Computed values

Compound; Case; Theory; Remark; Result
the gas-phase dissociation ZnMe(CF3) → ZnMe + CF3; -; r2SCAN-D4//ωB97X-D3(BJ); not checked against measurements; bond dissociation energy at 0 K 2.99 eV
initially bare anatase TiO2(101), after replacing 5.2 O per nm² by S; reaction O(surface) + H2S(g) → S(surface) + H2O(g), 1.16 nm² cell; HSE06//r2SCAN+rVV10; not checked against measurements; "mean ΔE_rxn from zero up to this coverage 0.26 eV; mean reaction energy between 3.4 nm⁻² and this coverage 0.28 eV"